First-principles data

## Pb-doped BaTiO3 perovskite (2 Pb replacing Ba per 8 f.u.), one quasi-random cell, stress-free, space group Cm
HSE06 on r2SCAN+rVV10 geometries results
remark: not checked against measurements
calculated VBM–CBM gap: 3.64 eV

## monoclinic (P21/c) HfO2 with Ca on 6.25% of the cation sites and Ta on 12.5% of the cation sites, stress-free, one quasi-random Hf26Ta4Ca2O64 cell
r2SCAN+rVV10 results
remark: not checked against measurements
calculated VBM–CBM gap (counting any defect levels): 4.10 eV

## Pca2₁ ZrO2 with 12.5% Ti on the cation sites, (001) film at -2% biaxial strain, one quasi-random Zr28Ti4O64 cell, uniform polarization reversal through the tetragonal structure
HSE06 on r2SCAN+rVV10 geometries results
calculated VBM–CBM gap (at the transition state): 4.72 eV

## tetragonal (P42/nmc) Hf0.25Zr0.75O2 with Sc on 12.5% of the cation sites and compensating vacancies on 3.12% of the O sites, stress-free, one quasi-random Zr21Hf7Sc4O62 cell
hybrid DFT (HSE06) results
remark: not checked against measurements
calculated VBM–CBM gap (counting any defect levels): 5.72 eV

## wurtzite ZnO with Na on 4.17% of the cation sites and Ga on 4.17% of the cation sites, stress-free, one quasi-random Zn44Na2Ga2O48 cell
HSE06 on r2SCAN+rVV10 geometries results
remark: this method missed its lab check
calculated VBM–CBM gap (counting any defect levels): 2.51 eV

## Y,H-codoped monoclinic HfO2 (P21/c) with Y on 3.12% of cation sites and H on 1.56% of anion sites, stress-free, one quasi-random Hf31YO63H cell
hybrid DFT (HSE06) results
remark: not checked against measurements
calculated VBM–CBM gap (counting any defect levels): 5.77 eV

## Ca and Hf co-doped wurtzite Al0.75Sc0.25N (8.33% and 8.33% of cation sites, respectively), stress-free, one quasi-random Al28Sc12Hf4Ca4N48 cell, lowest unconstrained path found for polarization reversal in 48 formula units
HSE06 on r2SCAN+rVV10 geometries results
calculated VBM–CBM gap (at the transition state): 3.41 eV

## bilayer of GaSe-type In2SSe (S-In-In-Se from the bottom) on InSe in AbbA CbbC stacking, sites lettered from the bottom, anions in capitals, strained to a common lattice
rev-vdW-DF2 results
remark: not checked against measurements
calculated VBM–CBM gap: 0.95 eV

## wurtzite AlN with Ca on 2.08% of the cation sites and O on 2.08% of the anion sites, stress-free, one quasi-random Al47CaN47O cell
DFT (r2SCAN) results
remark: the same calculation in HSE06 missed its lab check
calculated VBM–CBM gap (counting any defect levels): 4.47 eV

## a bilayer of H-MoSTe (Te-Mo-S from the bottom) on MoSe2 in AbA BcB stacking, sites lettered from the bottom, anions in capitals, strained to a common lattice
HSE06 on r2SCAN+rVV10 geometries results
remark: not checked against measurements
calculated VBM–CBM gap: 0.93 eV

## tetragonal ZrO2 in P42/nmc with Sr at 3.12% of the cation sites, compensating O vacancies at 1.56% and non-compensating O vacancies at 3.12% of the O sites, stress-free, one quasi-random Zr31SrO61 cell
DFT (r2SCAN) results
remark: not checked against measurements; the tetragonal cell has distorted in this method
calculated VBM–CBM gap (counting any defect levels): 1.32 eV

## bilayer ZnBr2 on HfSe2 (CdI2-type, parallel, AbC AbC), sites lettered from the bottom, anions in capitals, strained to a common lattice
DFT (LDA) results
remark: not checked against measurements
calculated VBM–CBM gap: 0.25 eV